vacuum-separated Hf₀.₅Zr₀.₅O₂ (110) slab containing 6 cation planes and constructed from the tetragonal structure (space group P42/nmc), indexed with a = 3.6 Å, b = 3.6 Å, c = 5.2 Å, alternating Hf/Zr layers, no adsorbates / HSE06 on r2SCAN+rVV10 geometries (remark: not checked against measurements) / polymorph energy of the bulk from which the slab was cut, measured from the monoclinic (P21/c) bulk: 124.8 meV per cation
a 6-layer stack of InSe in AbbA BccB CaaC AbbA BccB CaaC stacking, sites lettered from the bottom, anions in capitals / r2SCAN+rVV10 (remark: not checked against measurements) / electrostatic potential offset of layer 5 relative to layer 4 (averaged over each layer's atoms, layers labelled from the bottom): -1.0 mV / sheet density of electrons donated by layer 4 to layer 5 above: 0.29 ×10¹² cm⁻² / electrostatic potential offset of layer 6 relative to layer 5 (averaged over each layer's atoms, layers labelled from the bottom): -14.6 mV / sheet density of electrons donated by layer 5 to layer 6 above: 0.41 ×10¹² cm⁻²
the gas-phase ion-pair formation e⁻ + WOF4(OMe2) → WOF3(OMe2)⁺ + F⁻ + e⁻ / r2SCAN-D4//ωB97X-D3(BJ) (remark: not checked against measurements) / 0 K thermochemical limit for the reaction: 9.23 eV
β-Ga2O3 in C2/m, Fe on Ga's site, octahedral Ga site, charge +2, 3 unpaired electrons, no free-carrier scattering, 1e20 defects/cm³, averaged over directions / PBEsol (partly with r2SCAN force constants) + T-matrix and Boltzmann transport (remark: the same calculation in r2SCAN missed its lab check on dopants that give free carriers; the defect's scattering is probably a little low; leaves out scattering by the defect's spin or reorientation; the change in the bonds probably reaches beyond the atoms calculated; sensitive to a small gap between the defect's levels) / κ_L (300 K, defect IFC perturbation only): 14.8 W/m·K
reduced-density amorphous InGaZnO₄ (ρ = 5.24 g cm⁻³), O atom (bonded to 1 In and 2 Ga; 3.47 Å from the defect) at an O vacancy holding one H (charge -1; as H on metal; the missing O was bonded to 2 In and 1 Zn; nearest metals In at 1.6 Å, In at 1.8 Å, Zn at 2.2 Å, Zn at 2.6 Å and In at 3.4 Å) / HSE06 on r2SCAN geometries (remark: such values missed their lab check; a learned potential made the glass; metals trap two of the electrons, and in HSE06 such forms are almost never as stable as charge +1) / NQCC C_Q for ¹⁷O: 4.74 MHz
Si2N2O in Cmc21, vacancy of O, charge +2 / DFT (r2SCAN) (remark: the vacancy's electrons may be shared out unevenly) / mean Bader charge per atom for 2 Si atoms lying 3.7 Å from the defect center: 3.13 e
3R-molybdenum disulfide, N incorporated on the S sublattice, at the 3a Wyckoff position, CN = 3 (Mo), d_avg = 2.40 Å, Δμ_i = 0 for all exchanged species, referenced to the pure elements / rev-vdW-DF2 with HSE06 band edges (remark: not checked against measurements) / formation energy with the Fermi level at midgap: 1.50 eV / ground-state defect charge for E_F − E_V = E_g/2: -1 e
reactant complex of the gas-phase protolysis Ir(MeCp)(chd) + HCl → Ir(chd)Cl + MeCpH, singlet; MeCpH: 1-methylcyclopentadiene, chd: 1,3-cyclohexadiene / ωB97M-V//ωB97X-D3(BJ) (remark: not checked against measurements) / enthalpy relative to the separated reactants at 298 K: -25.5 kJ/mol
bixbyite indium oxide in Ia3̄, No. 206, vacancy–H defect pair (V_O–Hᵢ), spin magnetic moments of 0 and 1 μB in charge states +3 and +2, respectively / HISS (remark: one charge is never the lowest (negative U); the pair isn't bound at some charges; from an extrapolated curve; such values missed their lab check) / lattice relaxation energy in charge state +2, starting from the relaxed structure of charge state +3: 0.56 eV / S_HR in charge state +2, from the geometry of charge state +3: 19
aluminum on the nickel sublattice at the asymmetric Σ75 boundary between (3 4̄ 0) and (2 1̄1 10) grains of CsCl-type NiAl misoriented by 52.2°, most favorable arrangement found at an antisite density of 1.63 nm⁻² / r2SCAN + Landauer transport (remark: this method missed its lab check on pure metals' clean boundaries; includes any change in the boundary's own structure; a lower structure may exist; may not be converged) / additional specific resistance due to the solute: -0.002 fΩ m²
the aqueous reaction SiF2(NH2)2 + H3PO4 → NH3 + SiF2(NH2)(OP(O)(OH)2), undissociated molecules at 1 mol/L in pure water, no explicit solvent / r2SCAN-D4/SMD//B3LYP-D4 (remark: checked against only a few measurements) / reaction Gibbs energy Δ_rG at 25 °C: -26.8 kJ/mol
an adlayer of atomic H on Al/Sc-terminated Al3Sc(111), 1.16 nm² cell / rev-vdW-DF2 (remark: not checked against measurements) / E_form per adsorbate (mean, 0.9 nm⁻², H₂(g) reference): -0.43 eV / E_form per adsorbate (mean, 3.4 nm⁻², H₂(g) reference): -0.40 eV / E_form per adsorbate (mean, 6.9 nm⁻², H₂(g) reference): -0.34 eV / E_form per adsorbate (mean, 10.3 nm⁻², H₂(g) reference): -0.27 eV / E_form per adsorbate (mean, 13.8 nm⁻², H₂(g) reference): -0.22 eV / E_form per adsorbate (mean, 17.2 nm⁻², H₂(g) reference): -0.11 eV
amorphous indium gallium zinc oxide with an atomic ratio of In:Ga:Zn = 4:1:1, In atom (bonded to 5 O and 1 H; to 5 O without the defect; 2.10 Å from the defect) at an O vacancy holding two H (charge 0; as two H on metals; the missing O was bonded to 3 In and 1 Zn; nearest metals In at 2.1 Å, In at 2.1 Å, In at 2.1 Å, In at 3.3 Å and In at 3.8 Å) / HSE06 on r2SCAN geometries (remark: such values missed their lab check, which had only other elements; a learned potential made the glass; includes a lasting rearrangement of the glass) / ¹¹⁵In C_Q: -127 MHz
amorphous SiO₂ with 4.1 OH/nm², band of the O-H stretch of hydrogen-bonded OH bonded to Si (the 2nd highest in wavenumber of 3 such; one mode per cell) at the reacting site before the step O-H* + SiMe3Cl → O-SiMe3* + HCl, computational cell 1.5 nm² in area / DFT (PBEsol) (remark: not checked against measurements; one small patch, and a learned potential made the glass) / IR intensity per cell with the field normal to the surface: 1.3 km/mol
Mo in Im-3m, under a constant hydrostatic pressure of 4 GPa, in tension along [111], other stresses relaxed, stress and strain counted from the hydrostatic state / DFT (PBEsol) / true stress at 15% tensile strain: 27.3 GPa / true stress at 17.5% tensile strain: 30.0 GPa / true stress at 20% tensile strain: 32.3 GPa / true stress at 22.5% tensile strain: 33.7 GPa / true stress at 25% tensile strain: 33.0 GPa
zinc oxide, Cu–vacancy defect pair (Cu_Zn–V_Zn), charge +1, spin 2, about C1 symmetry, nucleus: O with 1 Cu at 1.94 Å and 3 Zn at 1.94 to 2.01 Å, 1.94 Å from the atom with the most spin / hybrid DFT (HSE06) (remark: the ground state is unsure; sensitive to the k-mesh) / Fermi contact hyperfine coupling a_iso of ¹⁷O: -2.74 MHz / ¹⁷O axial hyperfine parameter b with A∥ = a + 2b: 1.74 MHz / ¹⁷O quadrupole coupling constant: 0.94 MHz / EFG asymmetry parameter η: 0.80 / Voronoi spin population of the atom: 0.074 electrons / PAW-sphere s spin population of the atom: 0.002 electrons
hydroxylated monoclinic HfO2(-111), with 2.3 terminal OH and 2.3 bridging OH per nm², C atom (in C2H3O2; bonded to 3 H and C) of reacted acetic acid (split into C2H3O2 (on Hf) and H (on O)), coverage 0.76 per nm² / r2SCAN ΔSCF on r2SCAN+rVV10 geometries (remark: its lab check passed, but had no case like this; other products may be lower) / BE(C 1s) relative to E_vac of the surface prior to adsorption (single-line experimental calibration): 290.72 eV
zinc-blende SiC (3C, F-43m) containing 4.5×10²⁰ Sb atoms/cm³ in place of 0.926% of the Si atoms, periodic dopants in the neutral charge state, lattice vectors of the r2SCAN-relaxed undoped host, spin-orbit effects omitted / LAK on r2SCAN geometries (remark: the same calculation in HSE06 missed its lab check) / calculated ΔE_g on doping (host-like band edges): -0.027 eV
amorphous Al₂O₃ with 7.2 OH/nm², reaction O-H* + MoO2Cl2 → O-MoO2Cl* + HCl at a full inhibitor layer of iodoethane (bound by EtI + H* → C2H5* + HI; 4.5 per nm²), less one molecule per cell,, 1.11 nm² of surface per supercell / r2SCAN+rVV10 (remark: one patch of a glass that a learned potential made; the slab has a lower form) / net Bader charge of the reacting O atom at the TS: -1.48 e / net Bader charge of the reacting H atom at the TS: 0.50 e / net Bader charge of the reacting Mo atom at the TS: 2.58 e / net Bader charge of the reacting Cl atom at the TS: -0.61 e
reaction AsF₃(g) + e⁻ → AsF₂⁺(g) + F⁻(g) + e⁻ / ωB97M-V//ωB97X-D3(BJ) (remark: not checked against measurements) / 0 K thermochemical limit for the reaction: 10.64 eV
tantalum carbide in Fm3̄m, No. 225, Ge incorporated on the C sublattice, rich limits from the elemental reference phases or the onset of spontaneous vacancy formation, neglecting secondary compound phases / optB86b-vdW on r2SCAN geometries (remark: not checked against measurements) / E_sol(Ge), Ta-rich, μ_Ge = E_bulk(Ge): 3.79 eV / E_sol(Ge), C-rich, μ_Ge = E_bulk(Ge): 4.38 eV
gaseous BMe, name: methylboron / binary-encounter-Bethe (BEB) theory on Hartree-Fock orbitals with an ωB97M-V threshold (remark: not checked against measurements) / σ_ion (total, electron impact, 70 eV): 5.24 Å² / σ_ion (total, electron impact, 100 eV): 4.97 Å² / σ_ion (total, electron impact, 200 eV): 3.80 Å² / σ_ion (total, electron impact, 500 eV): 2.17 Å² / σ_ion (total, electron impact, 1000 eV): 1.30 Å²
gas-phase reaction InCl2(NEtMe) → InCl2(NHMe) + C2H4 / transition-state theory on CCSD(T)//ωB97M-V (remark: not checked against measurements) / log10 k∞ (s⁻¹) at 200 °C: -16.4 / log10 k∞ (s⁻¹) at 300 °C: -11.2 / log10 k∞ (s⁻¹) at 400 °C: -7.5
tungsten trioxide in P2₁/c, No. 14, Ru incorporated on the W sublattice / DFT (r2SCAN) / ruthenium Bader net charge at a total defect charge of +2: 2.58 e / ruthenium Bader net charge at a total defect charge of +1: 2.47 e / ruthenium Bader net charge at a total defect charge of 0: 2.37 e / ruthenium Bader net charge at a total defect charge of -1: 2.26 e / ruthenium Bader net charge at a total defect charge of -2: 2.11 e / ruthenium Bader net charge at a total defect charge of -4: 1.84 e
bare W(110), reaction Mo(cht)(CO)3 → C10H7MoO3* + H* (by C-H scission; Mo(cht)(CO)3 = tricarbonyl(cycloheptatriene)molybdenum) at a full inhibitor layer of trimethoxy(propyl)silane (bound by Si(nPr)(OMe)3 → SiC5H13O2* + CH2O* + ½ H2; 2.0 per nm²), 1.48 nm² cell / optB88-vdW//r2SCAN+rVV10 (remark: not checked against measurements; a product has no bond to the surface, and might desorb; the inhibitors move aside, over an unknown barrier) / adsorbed-product state energy with respect to the isolated reactants: -0.61 eV
bare Cu(111) surface, reaction [C5H7O2]* + Ta(NMe2)5 → NMe2* + [C5H7O2]Ta(NMe2)4* (Ta(NMe2)5 = pentakis(dimethylamido)tantalum) at a full inhibitor layer of acetylacetone (enol) (bound by Hacac → C5H7O2* + ½ H2; 2.7 per nm²), less one molecule per cell,, in-plane cell area 1.48 nm², pressure of the gas 10 Pa / transition-state theory on rev-vdW-DF2//r2SCAN+rVV10 (remark: not checked against measurements; from a constrained structure, not a true saddle; with estimated vibrations) / base-10 logarithm of the unimolecular rate constant from the adsorbed state in s⁻¹ at 250 °C: 6.6
gas-phase dissociative ionization e⁻ + SiMe2(iPr) → SiMe2 + iPr⁺ + 2 e⁻ / r2SCAN-D4//ωB97X-D3(BJ) (remark: not checked against measurements) / 0 K thermochemical limit for the reaction: 9.83 eV
indium phosphide in F4̄3m, No. 216, perfect screw dislocation, Burgers vector 1/2⟨110⟩, line along ⟨110⟩, core structure: glide set, reconstructed with a double period, dipole array with cores 20 Å apart / DFT (r2SCAN) (remark: not checked against measurements) / minimum In-P bond length in the core: 2.52 Å / max. In-P bond length (dislocation core): 2.69 Å / d(P-P) at the dislocation core: 2.26 Å / d(In-In) at the dislocation core: 2.95 Å
fcc Cu(111) / Ti-terminated Mn5Si3-type Ti5Si3(10-10) junction, from bottom to top, interface supercell of 20:3 surface cells, strain no more than 1.8%, close-packed rows 3° off those of the crystal before / DFT (r2SCAN) (remark: this method missed its lab check; an idealized interface) / Cu/Ti₅Si₃ work of adhesion, Cu lower and Ti₅Si₃ upper: 3.02 J m-2
beta-silicon nitride in P6₃/m, No. 176, interstitial Fe, spin magnetic moments of 2 and 3 μB in charge states 0 and -1, respectively, metastable in charge state 0 / hybrid DFT (HSE06) (remark: a lower electronic state was found; such barriers missed their lab check, and real ones can be far lower) / Marcus activation energy for hole capture by the defect in charge state -1: 0.89 eV
ZrO2 in Pca21, In on Zr's site / hybrid DFT (HSE06) (remark: not checked against measurements) / highest stable charge state: 1 e / lowest stable net charge: -1 e
cluster of 6 Bi atoms on a WSe₂ monolayer, most stable structure located, not reacted with the substrate / HSE06+D3(BJ)//r2SCAN+rVV10 (remark: the same calculation in r2SCAN+rVV10 missed its lab check) / cluster binding energy per atom vs. separated adatoms on the surface (positive = bound): 1.83 eV / energy released per atom on forming the adsorbed cluster from free gas-phase atoms (positive if exothermic): 2.38 eV / E_4 + E_2 − E_N (adsorbed clusters, N the total number of atoms): 1.45 eV